| formula | functional | work of separation [J/m²] | shortest distance across [Å] | interface dipole [eV] |
|---|---|---|---|---|
| Fd-3m MgSc<sub>2</sub>S<sub>4</sub> (110) with a Pnma GeS (001) overlayer | r2SCAN+rVV10 | 0.51 | 2.24 | 0.27 |